Computed values

Pb₃SnNb₂O₉ (#164)
functional: SevenNet-l3i5 (machine-learned potential)
remark: without LO-TO splitting
highest phonon wavenumber at q = 0 (without LO–TO splitting): 745 cm^-1

PbSi5N8 (R-3m)
functional: GGA-PBEsol
remark: without LO-TO splitting
highest phonon wavenumber at q = 0 (without LO–TO splitting): 876 cm^-1

ScAlN₂ (#156), at the lattice parameters of GaAlN₂
functional: PBE+rVV10L
remark: without LO-TO splitting
highest phonon wavenumber at q = 0 (without LO–TO splitting): 768 cm^-1

Sn₂Ge₂SSe₃ (#6)
functional: DFT-LDA
remark: without LO-TO splitting
highest phonon wavenumber at q = 0 (without LO–TO splitting): 241 cm^-1

CoV2 (Fm-3m)
functional: GGA-PBEsol
remark: without LO-TO splitting
highest phonon wavenumber at q = 0 (without LO–TO splitting): 247 cm^-1

Al₂Ru (#225), at the lattice parameters of Al₂Cu
functional: BLYP
remark: without LO-TO splitting
highest phonon wavenumber at q = 0 (without LO–TO splitting): 313 cm^-1

germanium monoselenide, isolated sheet, under an in-plane biaxial strain of -1%
functional: PET-OMAD-S (machine-learned potential)
remark: without LO-TO splitting
highest phonon wavenumber at q = 0 (without LO–TO splitting): 225 cm^-1

V2Ni (Fm-3m)
functional: PET-OMat-S (machine-learned potential)
remark: without LO-TO splitting
highest phonon wavenumber at q = 0 (without LO–TO splitting): 226 cm^-1